Relaxed structures from a DFT study of a neutral Sn atom on Ga's site in clean GaAs(001)-β2(2×4)

They can include metastable forms and reference structures, such as a clean host or a free molecule. Learned potentials proposed many of the starting structures, and made any amorphous part.

A slab (As88Ga75H24Sn, net moment 1 μB), relaxed in r2SCAN+rVV10 with the first 56 atoms held:
188
Lattice="15.9741 0 0 0 15.9741 0 0 0 27.5" pbc="T T F"
H 0.833 0 6
H 3.16 0 6
H 7.154 0 6
H 8.82 0 6
H 11.147 0 6
H 15.141 0 6
H 3.16 3.994 6
H 4.827 3.994 6
H 7.154 3.994 6
H 11.147 3.994 6
H 12.814 3.994 6
H 15.141 3.994 6
H 0.833 7.987 6
H 3.16 7.987 6
H 7.154 7.987 6
H 8.82 7.987 6
H 11.147 7.987 6
H 15.141 7.987 6
H 3.16 11.981 6
H 4.827 11.981 6
H 7.154 11.981 6
H 11.147 11.981 6
H 12.814 11.981 6
H 15.141 11.981 6
As 1.997 0 6.994
As 5.99 0 6.994
As 9.984 0 6.994
As 13.977 0 6.994
As 1.997 3.994 6.994
As 5.99 3.994 6.994
As 9.984 3.994 6.994
As 13.977 3.994 6.994
As 1.997 7.987 6.994
As 5.99 7.987 6.994
As 9.984 7.987 6.994
As 13.977 7.987 6.994
As 1.997 11.981 6.994
As 5.99 11.981 6.994
As 9.984 11.981 6.994
As 13.977 11.981 6.994
Ga 1.997 1.997 8.406
Ga 5.99 1.997 8.406
Ga 9.984 1.997 8.406
Ga 13.977 1.997 8.406
Ga 1.997 5.99 8.406
Ga 5.99 5.99 8.406
Ga 9.984 5.99 8.406
Ga 13.977 5.99 8.406
Ga 1.997 9.984 8.406
Ga 5.99 9.984 8.406
Ga 9.984 9.984 8.406
Ga 13.977 9.984 8.406
Ga 1.997 13.977 8.406
Ga 5.99 13.977 8.406
Ga 9.984 13.977 8.406
Ga 13.977 13.977 8.406
As 11.999 1.941 9.82
As 0.022 2.011 9.82
As 4.007 1.957 9.83
As 8.014 2.026 9.832
As 0.019 5.964 9.813
As 4.015 6.033 9.811
As 8.005 5.959 9.812
As 12 6.036 9.812
As 4.007 9.943 9.83
As 0.022 10.018 9.82
As 8.014 10.01 9.831
As 11.998 9.95 9.819
As 8.005 13.947 9.808
As 0.02 13.952 9.813
As 4.014 14.019 9.807
As 12 14.024 9.812
Ga 0.144 3.992 11.225
Ga 4.049 4.009 11.19
Ga 11.99 3.992 11.156
Ga 0.09 7.987 11.205
Ga 8.043 7.971 11.221
Ga 0.106 11.991 11.25
Ga 4.041 11.996 11.187
Ga 12.032 11.994 11.184
Ga 0.054 15.962 11.233
Ga 8.046 15.958 11.217
Ga 8.097 4.007 11.26
Ga 4.103 7.973 11.285
Ga 12.046 7.99 11.273
Ga 8.1 11.995 11.255
Ga 4.094 15.959 11.281
Ga 12.083 15.962 11.298
As 14.039 3.898 12.522
As 6.056 3.993 12.602
As 14.069 8.077 12.642
As 2.08 12.016 12.648
As 6.054 11.977 12.589
As 10.089 12.013 12.648
As 14.041 12.008 12.589
As 2.087 4.022 12.659
As 10.086 4.022 12.665
As 2.069 7.961 12.667
As 6.087 7.981 12.693
As 10.04 7.958 12.674
As 2.063 15.943 12.66
As 10.045 15.941 12.659
As 14.071 15.945 12.706
As 6.084 15.969 12.679
Ga 2.109 2.006 14.015
Ga 10.023 2.001 14.018
Ga 2.108 10.009 14.011
Ga 10.022 10.008 14.016
Ga 6.068 13.938 14.042
Ga 6.073 2.023 14.053
Ga 14.046 1.999 14.073
Sn 14.034 5.935 14.138
Ga 2.053 5.975 14.139
Ga 6.078 5.95 14.063
Ga 6.074 10.019 14.054
Ga 14.045 10.084 14.075
Ga 14.053 13.923 14.11
Ga 2.011 13.962 14.141
Ga 10.121 13.959 14.14
Ga 10.084 5.973 14.154
As 0.127 2.048 15.391
As 12.003 2.036 15.398
As 0.126 10.046 15.389
As 12.002 10.027 15.395
As 4.078 2.051 15.455
As 8.059 2.064 15.459
As 4.085 5.938 15.484
As 8.055 5.921 15.499
As 4.075 10.032 15.451
As 8.061 10.026 15.46
As 4.07 13.926 15.458
As 8.063 13.91 15.459
As 0.012 13.944 15.612
As 12.124 13.946 15.607
As 0.114 5.962 15.726
As 12.008 5.968 15.755
Ga 8.081 -0.001 16.741
Ga 4.064 0.002 16.758
Ga 12.288 0.107 16.847
Ga 15.817 0.116 16.843
Ga 4.071 7.995 16.779
Ga 8.101 7.98 16.799
Ga 12.221 8.175 16.947
Ga 15.818 8.163 16.895
Ga 4.142 3.986 16.996
Ga 8.046 3.984 17.033
Ga 12.194 11.871 16.998
Ga 15.903 11.875 17.009
Ga 4.127 11.979 16.968
Ga 8.018 11.97 16.976
Ga 12.131 3.806 17.095
Ga 15.91 3.825 17.064
As 1.975 0.016 18.107
As 6.074 0.007 18.088
As 1.982 8.005 18.126
As 6.075 7.993 18.111
As 10.161 15.967 18.099
As 10.13 7.943 18.189
As 2.101 3.982 18.433
As 2.09 11.97 18.408
As 10.052 11.958 18.413
As 14.055 0.677 18.45
As 14.045 3.2 18.544
As 6.078 3.999 18.545
As 10.034 4.012 18.491
As 14.051 8.732 18.488
As 14.048 11.257 18.511
As 6.066 11.971 18.512
Ga 9.47 14.101 19.449
Ga 2.693 1.849 19.496
Ga 9.467 1.852 19.453
Ga 2.641 6.137 19.511
Ga 9.431 9.833 19.491
Ga 2.69 9.851 19.501
Ga 2.669 14.117 19.455
Ga 6.072 14.182 19.728
Ga 6.081 1.782 19.758
Ga 6.122 6.218 19.782
Ga 6.068 9.772 19.773
Ga 9.939 6.157 19.916
As 4.129 14.698 21.246
As 8.015 14.697 21.24
As 4.141 1.23 21.276
As 8.028 1.229 21.251
As 4.123 6.73 21.267
As 7.989 6.77 21.318
As 4.123 9.238 21.292
As 7.988 9.271 21.303

A slab (As88Ga75H24Sn, net moment 1 μB), relaxed in r2SCAN+rVV10 with the first 56 atoms held:
188
Lattice="15.9741 0 0 0 15.9741 0 0 0 27.5" pbc="T T F"
H 0.833 0 6
H 3.16 0 6
H 7.154 0 6
H 8.82 0 6
H 11.147 0 6
H 15.141 0 6
H 3.16 3.994 6
H 4.827 3.994 6
H 7.154 3.994 6
H 11.147 3.994 6
H 12.814 3.994 6
H 15.141 3.994 6
H 0.833 7.987 6
H 3.16 7.987 6
H 7.154 7.987 6
H 8.82 7.987 6
H 11.147 7.987 6
H 15.141 7.987 6
H 3.16 11.981 6
H 4.827 11.981 6
H 7.154 11.981 6
H 11.147 11.981 6
H 12.814 11.981 6
H 15.141 11.981 6
As 1.997 0 6.994
As 5.99 0 6.994
As 9.984 0 6.994
As 13.977 0 6.994
As 1.997 3.994 6.994
As 5.99 3.994 6.994
As 9.984 3.994 6.994
As 13.977 3.994 6.994
As 1.997 7.987 6.994
As 5.99 7.987 6.994
As 9.984 7.987 6.994
As 13.977 7.987 6.994
As 1.997 11.981 6.994
As 5.99 11.981 6.994
As 9.984 11.981 6.994
As 13.977 11.981 6.994
Ga 1.997 1.997 8.406
Ga 5.99 1.997 8.406
Ga 9.984 1.997 8.406
Ga 13.977 1.997 8.406
Ga 1.997 5.99 8.406
Ga 5.99 5.99 8.406
Ga 9.984 5.99 8.406
Ga 13.977 5.99 8.406
Ga 1.997 9.984 8.406
Ga 5.99 9.984 8.406
Ga 9.984 9.984 8.406
Ga 13.977 9.984 8.406
Ga 1.997 13.977 8.406
Ga 5.99 13.977 8.406
Ga 9.984 13.977 8.406
Ga 13.977 13.977 8.406
As 12.001 1.95 9.824
As 0.019 2.018 9.824
As 4.007 1.953 9.83
As 8.014 2.021 9.831
As 0.021 5.951 9.809
As 4.014 6.03 9.807
As 8.005 5.955 9.807
As 11.997 6.025 9.808
As 4.007 9.946 9.831
As 12.002 9.943 9.824
As 0.018 10.011 9.824
As 8.014 10.013 9.832
As 8.004 13.949 9.81
As 0.022 13.963 9.81
As 4.015 14.022 9.81
As 11.998 14.038 9.809
Ga 4.04 4.005 11.187
Ga 12.033 3.992 11.183
Ga 0.09 7.971 11.2
Ga 8.038 7.968 11.209
Ga 0.145 11.996 11.227
Ga 4.044 11.999 11.191
Ga 11.999 12 11.157
Ga 0.058 15.972 11.24
Ga 8.042 15.958 11.225
Ga 12.087 -0.001 11.304
Ga 0.107 3.99 11.251
Ga 8.098 4.003 11.256
Ga 4.1 7.971 11.276
Ga 12.052 7.975 11.268
Ga 8.091 11.998 11.257
Ga 4.091 15.96 11.29
As 14.043 12.125 12.532
As 2.081 4.018 12.648
As 6.053 3.987 12.59
As 10.09 4.021 12.648
As 14.04 3.994 12.59
As 14.071 7.862 12.643
As 6.052 11.982 12.602
As 2.069 7.947 12.658
As 10.038 7.948 12.659
As 6.085 7.981 12.68
As 2.087 12.027 12.662
As 10.084 12.026 12.655
As 2.062 15.941 12.671
As 10.046 15.943 12.665
As 6.082 15.967 12.692
As 14.073 15.967 12.715
Ga 2.105 2.012 14.019
Ga 10.028 2.012 14.014
Ga 6.063 5.947 14.039
Ga 2.155 9.997 13.984
Ga 6.058 10.012 14.049
Ga 9.978 10.001 13.98
Ga 6.056 2.028 14.057
Ga 14.058 2.044 14.054
Ga 14.052 5.883 14.135
Ga 2.016 5.961 14.139
Ga 10.116 5.963 14.14
Sn 14.06 10.041 14.065
Ga 6.053 13.94 14.066
Ga 2.011 13.97 14.174
Ga 10.117 13.97 14.159
Ga 14.07 13.978 14.163
As 0.124 2.042 15.392
As 12.01 2.031 15.388
As 8.057 2.052 15.45
As 4.069 2.025 15.463
As 4.071 5.93 15.461
As 8.061 5.926 15.458
As 0.252 10.039 15.485
As 4.084 10.043 15.465
As 11.885 10.02 15.478
As 8.045 10.051 15.459
As 4.066 13.921 15.494
As 8.058 13.918 15.475
As 0.016 5.939 15.613
As 12.114 5.948 15.618
As 12.119 13.957 15.634
As 0.022 13.953 15.66
Ga 8.067 7.986 16.745
Ga 8.065 0.005 16.77
Ga 4.054 7.983 16.751
Ga 4.028 15.963 16.814
Ga 12.299 0.132 16.874
Ga 15.876 0.149 16.903
Ga 12.281 8.065 16.886
Ga 15.831 8.064 16.869
Ga 12.208 3.86 17.005
Ga 15.913 3.863 17.013
Ga 4.117 3.977 16.969
Ga 8.009 3.987 16.977
Ga 4.089 11.986 17.026
Ga 7.995 11.988 17.003
Ga 0.001 11.891 17.099
Ga 12.196 11.897 17.052
As 6.063 0.006 18.109
As 10.156 0.011 18.112
As 1.979 7.973 18.117
As 6.065 7.996 18.09
As 10.142 7.994 18.118
As 1.986 15.927 18.18
As 2.087 3.967 18.414
As 10.049 3.978 18.412
As 14.06 8.688 18.445
As 10.038 11.986 18.439
As 14.064 0.718 18.465
As 14.055 3.244 18.516
As 6.066 3.985 18.513
As 14.058 11.213 18.512
As 2.104 12.018 18.492
As 6.055 11.993 18.545
Ga 2.699 1.833 19.482
Ga 9.451 1.852 19.493
Ga 2.669 6.102 19.462
Ga 9.459 6.116 19.468
Ga 9.448 9.848 19.496
Ga 2.663 9.854 19.452
Ga 9.489 14.137 19.515
Ga 6.065 6.195 19.73
Ga 6.07 1.784 19.773
Ga 6.057 9.776 19.755
Ga 6.018 14.21 19.786
Ga 2.211 14.153 19.909
As 4.126 6.718 21.245
As 4.109 9.224 21.245
As 4.146 1.287 21.297
As 8.017 1.258 21.29
As 8.003 6.717 21.255
As 7.997 9.225 21.274
As 8.012 14.724 21.277
As 4.148 14.762 21.32

A slab (As88Ga75H24Sn, net moment 1 μB), relaxed in r2SCAN+rVV10 with the first 56 atoms held:
188
Lattice="15.9741 0 0 0 15.9741 0 0 0 27.5" pbc="T T F"
H 0.833 0 6
H 3.16 0 6
H 7.154 0 6
H 8.82 0 6
H 11.147 0 6
H 15.141 0 6
H 3.16 3.994 6
H 4.827 3.994 6
H 7.154 3.994 6
H 11.147 3.994 6
H 12.814 3.994 6
H 15.141 3.994 6
H 0.833 7.987 6
H 3.16 7.987 6
H 7.154 7.987 6
H 8.82 7.987 6
H 11.147 7.987 6
H 15.141 7.987 6
H 3.16 11.981 6
H 4.827 11.981 6
H 7.154 11.981 6
H 11.147 11.981 6
H 12.814 11.981 6
H 15.141 11.981 6
As 1.997 0 6.994
As 5.99 0 6.994
As 9.984 0 6.994
As 13.977 0 6.994
As 1.997 3.994 6.994
As 5.99 3.994 6.994
As 9.984 3.994 6.994
As 13.977 3.994 6.994
As 1.997 7.987 6.994
As 5.99 7.987 6.994
As 9.984 7.987 6.994
As 13.977 7.987 6.994
As 1.997 11.981 6.994
As 5.99 11.981 6.994
As 9.984 11.981 6.994
As 13.977 11.981 6.994
Ga 1.997 1.997 8.406
Ga 5.99 1.997 8.406
Ga 9.984 1.997 8.406
Ga 13.977 1.997 8.406
Ga 1.997 5.99 8.406
Ga 5.99 5.99 8.406
Ga 9.984 5.99 8.406
Ga 13.977 5.99 8.406
Ga 1.997 9.984 8.406
Ga 5.99 9.984 8.406
Ga 9.984 9.984 8.406
Ga 13.977 9.984 8.406
Ga 1.997 13.977 8.406
Ga 5.99 13.977 8.406
Ga 9.984 13.977 8.406
Ga 13.977 13.977 8.406
As 0.019 2.022 9.824
As 4.007 1.959 9.83
As 8.014 2.026 9.831
As 12.001 1.956 9.825
As 0.022 5.951 9.811
As 4.015 6.029 9.81
As 8.004 5.957 9.81
As 11.998 6.024 9.809
As 4.007 9.941 9.831
As 12.002 9.937 9.823
As 0.018 10.006 9.824
As 8.014 10.008 9.832
As 8.005 13.948 9.808
As 0.021 13.963 9.808
As 4.015 14.022 9.808
As 11.998 14.038 9.809
Ga 11.996 11.996 11.15
Ga 0.056 0 11.234
Ga 4.037 4.008 11.196
Ga 12.035 3.997 11.19
Ga 0.092 7.969 11.207
Ga 8.036 7.966 11.218
Ga 0.143 11.993 11.22
Ga 4.046 11.997 11.182
Ga 8.045 15.96 11.217
Ga 12.086 0.004 11.299
Ga 0.109 3.993 11.257
Ga 8.096 4.006 11.261
Ga 4.098 7.968 11.284
Ga 12.053 7.97 11.274
Ga 8.093 11.995 11.251
Ga 4.093 15.963 11.282
As 14.04 12.113 12.522
As 6.051 3.993 12.599
As 14.043 4.004 12.598
As 6.053 11.977 12.593
As 10.085 12.021 12.65
As 14.071 0.001 12.708
As 2.079 4.025 12.66
As 10.09 4.025 12.653
As 2.068 7.941 12.669
As 10.038 7.942 12.665
As 14.073 7.852 12.651
As 6.082 7.977 12.693
As 2.088 12.02 12.651
As 2.063 15.947 12.66
As 10.046 15.948 12.66
As 6.085 15.971 12.68
Ga 2.103 2.01 14.019
Ga 10.027 2.014 14.015
Ga 2.155 9.998 13.984
Ga 9.98 9.998 13.979
Ga 6.063 13.941 14.041
Ga 6.057 2.027 14.054
Ga 14.058 2.051 14.055
Ga 6.054 5.946 14.065
Ga 6.056 10.015 14.053
Sn 14.06 10.034 14.064
Ga 2.016 13.97 14.141
Ga 10.116 13.972 14.142
Ga 14.053 13.975 14.133
Ga 14.07 5.883 14.165
Ga 2.01 5.961 14.172
Ga 10.116 5.961 14.158
As 12.009 2.036 15.388
As 0.123 2.055 15.394
As 4.071 2.056 15.458
As 8.055 2.065 15.452
As 4.066 5.928 15.49
As 8.058 5.925 15.475
As 0.253 10.024 15.483
As 4.081 10.011 15.47
As 8.046 10.038 15.457
As 11.886 10.013 15.478
As 4.071 13.922 15.462
As 8.061 13.919 15.459
As 12.119 5.946 15.632
As 0.016 13.947 15.614
As 12.114 13.956 15.62
As 0.021 5.941 15.659
Ga 8.069 0.008 16.747
Ga 4.052 0.005 16.754
Ga 15.819 0.127 16.841
Ga 4.031 7.965 16.812
Ga 8.063 7.983 16.768
Ga 12.293 0.128 16.859
Ga 12.289 8.066 16.901
Ga 15.885 8.081 16.93
Ga 12.213 3.855 17.02
Ga 4.088 3.989 17.023
Ga 7.998 3.99 17.003
Ga 12.193 11.898 17.036
Ga 15.928 11.903 17.044
Ga 4.12 11.973 16.969
Ga 8.007 11.983 16.978
Ga 15.965 3.845 17.068
As 6.064 0.011 18.089
As 10.152 0.02 18.105
As 6.064 7.989 18.111
As 10.147 7.985 18.127
As 1.967 15.972 18.102
As 1.996 7.929 18.194
As 10.048 3.987 18.424
As 2.098 11.965 18.429
As 10.038 11.975 18.427
As 14.06 0.698 18.453
As 14.059 3.223 18.525
As 2.093 4.017 18.472
As 6.055 4.002 18.54
As 14.064 8.703 18.458
As 14.055 11.229 18.504
As 6.066 11.974 18.517
Ga 2.662 1.865 19.447
Ga 9.443 1.862 19.489
Ga 9.492 6.123 19.518
Ga 2.698 9.82 19.489
Ga 9.452 9.837 19.5
Ga 2.669 14.116 19.459
Ga 9.461 14.13 19.465
Ga 6.064 14.19 19.732
Ga 6.055 1.791 19.755
Ga 6.023 6.215 19.784
Ga 6.069 9.769 19.771
Ga 2.212 6.138 19.912
As 4.107 1.245 21.244
As 4.124 14.714 21.246
As 7.996 1.244 21.273
As 8.014 6.726 21.274
As 4.153 6.764 21.321
As 8.014 9.235 21.291
As 4.147 9.265 21.299
As 8.004 14.711 21.255
